Calculated properties

Au₃Pd₄Mo (No. 139); PET-OMat-S (machine-learned potential); elastic Debye temperature: 256.1 K
NiIr₂ (No. 164), +1.5% biaxial strain in the (11-20) plane; r²SCAN; volume: 13.4 Å³ per atom